First-principles data

| Formula | Case | Method | Remark | Core-level Zn 2p3/2 binding-energy shift (relative to the substrate's own line) [eV] |
|---|---|---|---|---|
| bare a-InGaZnO4 | surface Zn atom (bonded to 3 O, and to N of the adsorbate; 1.6 Å below the adsorbate-free surface's top heavy atom) beside intact adsorbed Sn(NMe2)4, adsorbate coverage of 0.86 per nm² | HSE06 ΔSCF on r²SCAN+rVV10 geometries | its lab check passed, but had no case like this; one small patch, and a learned potential made the glass | 0.33 |
| hydroxylated (0001) slab of wurtzite ZnO (bridging OH: 5.6 nm⁻²) | surface Zn atom (bonded to 3 O, and to O of the adsorbate; 1.4 Å below the adsorbate-free surface's top heavy atom; one of 2 alike) beside reacted acetylacetone (enol) (split into C5H7O2 (on Zn) and H (on O)), adsorbate coverage of 0.92 per nm² | HSE06 ΔSCF on r²SCAN+rVV10 geometries | the slab has an unscreened polarization field; the slab's own field lowers the top's lines by roughly 0.2 eV against the substrate's; other products may be lower | 0.22 |